Simulation summary

Tl2Ag2HfSe4 in P42/mcm
functional: r2SCAN+rVV10
net magnetization: 0.00 μB per atom

TiSbI3Br4 in P63mc
functional: r2SCAN+D4
net magnetization: 0.00 μB per atom

CsInSe2 in Immm
functional: r2SCANh
net magnetization: 0.00 μB per atom

Heusler TmPd2Pb
functional: GGA-PBE
remark: 4f moments left out
net magnetization: 0.00 μB per atom

AlTaO4 in I41/amd
functional: GGA-PBE
net magnetization: 0.00 μB per atom

La2Ru3Ge5 in Ibam
functional: r²SCAN
net magnetization: 0.00 μB per atom

BiMnSe2Br in R-3m
functional: r2SCAN+rVV10
net magnetization: 0.00 μB per atom

TaVW2 in F-43m
functional: r²SCAN
net magnetization: 0.00 μB per atom

BaCuAuH in P3m1
functional: r²SCAN
net magnetization: 0.00 μB per atom

Lu4Ga2O in I4/mmm
functional: r²SCAN
net magnetization: 0.00 μB per atom

TmPt2Si2 in P4/nmm
functional: GGA-PBE
remark: 4f moments left out
net magnetization: 0.00 μB per atom

Mg3CrN4 in Pnma
functional: r²SCAN
net magnetization: 0.00 μB per atom

Ba2CaWO6 in I4/m
functional: GGA-PBE
net magnetization: 0.00 μB per atom

Cu2IO6 in P42/mnm
functional: r²SCAN
net magnetization: 0.00 μB per atom

Ti2GeO6 in P42/mnm
functional: r²SCAN
net magnetization: 0.00 μB per atom

NbPtSn in F-43m
functional: GGA-PBE
net magnetization: 0.30 μB per atom

ordered Ba0.5Ca0.5TaO3 in P4/mmm
functional: r²SCAN
net magnetization: 0.00 μB per atom

Mn3Co4AlC in Pmmm
functional: r²SCAN
net magnetization: 1.49 μB per atom

ordered ThGe0.5Si0.5 in Cm
functional: r²SCAN
net magnetization: 0.00 μB per atom

ThTeCl2 in Cmc21
functional: r2SCAN+rVV10
net magnetization: 0.00 μB per atom

HgSnF8 in Cmmm
functional: optB86b-vdW
net magnetization: 0.00 μB per atom

B3 LiCl
functional: GGA-PBE
net magnetization: 0.00 μB per atom

Ca13Pt2Cd2 in Immm
functional: r²SCAN
net magnetization: 0.00 μB per atom

K3Mn4F12 in P4/mmm
functional: r2SCAN+U
net magnetization: 1.00 μB per atom

LiBe2 in Fd-3m
functional: r²SCAN
net magnetization: 0.00 μB per atom

GdBiNb2O8 in C2
functional: r²SCAN
remark: the magnetic order is undecided
net magnetization: 0.58 μB per atom

MnCo2Ru in F-43m
functional: r²SCAN
net magnetization: 2.19 μB per atom

WNiB2 in Pnma
functional: r²SCAN
net magnetization: 0.00 μB per atom

Ta3Rh2Si3 in Cmcm
functional: GGA-PBE
net magnetization: 0.00 μB per atom

BaNi2Ga2 in Cmcm
functional: r2SCAN+rVV10
net magnetization: 0.00 μB per atom

Cs2Hg3Te4 in Pnma
functional: r2SCAN+rVV10
net magnetization: 0.00 μB per atom

KLiWO4 in P63
functional: r2SCAN+rVV10
net magnetization: 0.00 μB per atom